Q: What does PBE give for tetragonal SrHfO3 (space group I4/mcm) (+4.5% biaxial strain in the (001) plane)?
A: The mean in-plane stress, positive in tension is 11.53 GPa.

Task: estimate the PBE result for SbTe4 (space group P4/mcc) (-1.5% biaxial strain in the (001) plane).
Answer: mean in-plane stress, positive in tension -1.310 GPa

Task: estimate the PBEsol result for Hf2ZrNbO8 (space group Pmm2) (-2% isotropic strain within the (001) plane).
Answer: mean in-plane stress, positive in tension -12.85 GPa

Task: estimate the PBEsol result for monoclinic hafnia (space group P21/c) (+2.4% isotropic strain within the (001) plane).
Answer: mean in-plane stress, positive in tension 9.881 GPa

Task: estimate the PBEsol result for Pt2AgCu5 (space group Cmmm) (under biaxial strain of +1.5% in the (010) plane, other dimensions fixed).
Answer: mean in-plane stress, positive in tension 5.425 GPa

Task: estimate the PBEsol result for GeSi2N4 (space group Cc) (+2% isotropic strain within the (001) plane).
Answer: mean in-plane stress, positive in tension 9.315 GPa

Task: estimate the PW91 result for Ag3Cu2In (space group P-6m2) (under biaxial strain of +3% in the (0001) plane, other dimensions fixed).
Answer: mean in-plane stress, positive in tension 5.325 GPa

Q: What does r2SCAN give for GaAl2 (space group P-3m1) (+2.4% isotropic strain within the (0001) plane) (remark: doubtful: the k-mesh, or the interpolation on it, may be too coarse)?
A: The mean in-plane stress, positive in tension is 2.385 GPa.

Q: What does PBEsol give for Au4InBi (space group R3) (-4.5% isotropic strain within the (0001) plane)?
A: The mean in-plane stress, positive in tension is -8.030 GPa.

Q: What does r2SCAN give for Ag3CuIn8 (space group C222) (-4.5% isotropic strain within the (001) plane)?
A: The mean in-plane stress, positive in tension is -7.662 GPa.

Q: What does PBEsol give for CuNi4GaSe8 (space group F-43m) (+0.75% isotropic strain within the (110) plane) (remark: doubtful)?
A: The mean in-plane stress, positive in tension is 0.951 GPa.

Q: What does PBE give for ordered Ge0.9375Si0.0625 (space group P3m1) (+1.2% isotropic strain within the (0001) plane)?
A: The mean in-plane stress, positive in tension is 1.631 GPa.

Q: What does PBE give for SnGeSiN4 (space group Pm) (+2% isotropic strain within the (001) plane)?
A: The mean in-plane stress, positive in tension is 5.228 GPa.

Q: What does PBE give for Au2Cu2In3Sn (space group Pmm2) (+2% biaxial strain in the (010) plane)?
A: The mean in-plane stress, positive in tension is 0.787 GPa.

Q: What does PBE give for tellurium (space group Pm-3m) (-3.6% isotropic strain within the (001) plane)?
A: The mean in-plane stress, positive in tension is -3.896 GPa.

Q: What does PBE give for cadmium metastannate (space group R32) (under biaxial strain of +3% in the (11-20) plane, other dimensions fixed)?
A: The mean in-plane stress, positive in tension is 7.612 GPa.